First-principles data

According to PET-OMat-S (machine-learned potential), ordered Ta₀.₇₅Nb₀.₂₅Ni₂ (P3m1, trigonal) has a Voigt–Reuss–Hill shear modulus of 77.24 GPa, an E_VRH of 206.8 GPa, a C11 of 327.5 GPa, a C12 of 156.3 GPa, a C13 of 153.5 GPa and a C33 of 344.2 GPa.
According to PET-OMat-S (machine-learned potential), LaHg₂ (P6/mmm, hexagonal) (-3% biaxial strain in the (0001) plane, other dimensions held) (remark: without LO-TO splitting) has an ω_max(Γ) of 130 cm-1.
At the AM05 level, MgCd₂SSe₂ (Imm2, orthorhombic) (-2.4% biaxial strain in the (001) plane) shows a strain energy Es of 4.940 meV atom⁻¹ and a half-trace of the in-plane stress tensor (compression negative) of -1.195 GPa.
According to PBE0@PBE, Pt3Ta2Se8 (Pbam) (-2% biaxial strain in the (001) plane) has a calculated Eg^dir of 1.888 eV.
At the DFT-r2SCAN level, BaFe₂P₂O₈ (P1̄, triclinic) (+0.8% uniaxial strain along [010]) (remark: doubtful: the cell's symmetry or starting geometry may have kept it from a lower structure) shows an average transverse strain of -0.139 %.
At the DFT-PBEsol level, CaCu5-type LaCo5 (P6/mmm) (-1.2% biaxial strain in the (11-20) plane) shows a calculated bandgap energy of 0.00 eV.
According to DFT-PBEsol, a 2D slab of Sn₂GeMgO₄ has a lowest ω_opt(Γ) (< 0 if imaginary) of -76.74 cm-1.
According to r²SCAN+D3(BJ), Sn₃S₅Se (P3m1, trigonal) has a formation energy per atom of -0.57 eV atom⁻¹.
At the PET-OMat-S (machine-learned potential) level, zirconium(III) nitride (ZrN) (P6₃/mmc, hexagonal) (+2.25% biaxial strain in the (10-10) plane, other dimensions held) shows a strain energy Es of 20.07 meV atom⁻¹ and a half-trace of the in-plane stress tensor (compression negative) of 11.25 GPa.
At the MACE-MPA-0 (machine-learned potential) level, LiAlS2 (P3m1) shows a lowest ω_opt(Γ) (< 0 if imaginary) of 86.09 cm-1.
According to DFT (LDA), MgCr₄S₈ (R3m, rhombohedral) (+4.5% uniaxial strain along [11-20], other dimensions held) has a net spin moment of 0.77 μB per atom.
According to DFT-PBE, CuInAl (Amm2, orthorhombic) (+1.5% uniaxial strain along [100]) has a cell parameter a of 9.184 Å, a length of lattice vector b of 5.107 Å, a lattice constant c of 9.074 Å, a ρ of 6.410 g/cm3, a mean NN distance of 2.667 Å and a distance from copper to the closest atom in its first coordination shell of 2.553 Å.
At the DFT-r2SCAN level, ordered CuAl₀.₅Ga₀.₅O₂ (Imm2, orthorhombic) shows an effective mass of electrons of 0.57 m_e.
At the PBE+U level, V₂InO₅ (Pmmn, orthorhombic) shows a formation energy per atom of -2.18 eV atom⁻¹.
At the PET-MAD-S 1.6 (machine-learned potential) level, HfSiC₂ (P3m1, trigonal) shows a lowest ω_opt(Γ) (< 0 if imaginary) of 31.47 cm-1.
According to GFN1-xTB (tight binding), Nb2SSe3 (P-6m2) (remark: without LO-TO splitting) has an ω_max(Γ) of 320 cm-1.
At the DFT-PBEsol level, In3GaP4 (Pmmm) (at 4.5 GPa) shows a cell parameter a of 3.726 Å, a length of lattice vector b of 3.751 Å, a lattice constant c of 10.65 Å, a ρ of 6.005 g/cm3, a mean NN distance of 2.664 Å and a distance from phosphorus to the closest atom in its first coordination shell of 2.571 Å.
According to PBEsol+SOC, B1 magnesium selenide has an effective mass of electrons of 0.28 m_e.
According to DFT-r2SCAN, HfZn₃ (P6₃/mmc, hexagonal) has a density of states within about 0.2 eV of the Fermi energy of 0.394 states/eV per atom.
According to PET-OMAD-S (machine-learned potential), CSi3 (P3m1) (+1% uniaxial strain along [0001], other dimensions held) (remark: without LO-TO splitting) has an ω_max(Γ) of 680 cm-1.
According to PBE+U, Gd₄CuCoO₈ (Cmmm, orthorhombic) has a formation energy per atom of -2.90 eV atom⁻¹.
At the DFT-PBEsol level, alpha-trisilicon tetranitride (-2% uniaxial strain along [1-100]) shows a cell parameter a of 7.667 Å, a lattice constant c of 5.657 Å, a ρ of 3.194 g/cm3, a mean NN distance of 1.726 Å, a distance from silicon to the closest atom in its first coordination shell of 1.718 Å and a maximum distance from Si to its first-shell neighbors of 1.751 Å. In experiments on unstrained Si3N4 (α, P31c), a = 7.74 Å and the density is 3.184 g/cm³ (theoretical density from lattice constants).
At the DFT-r2SCAN level, TaSi₅C₃Ge₃ (Cm, monoclinic) shows a formation energy per atom of 0.20 eV atom⁻¹.
At the DFT-PBEsol level, LiCaAuAl (F4̄3m, cubic) shows a density of states within about 0.2 eV of the Fermi energy of 0.470 states/eV per atom and an avg. Fermi velocity vF of 5.239 10⁵ m/s.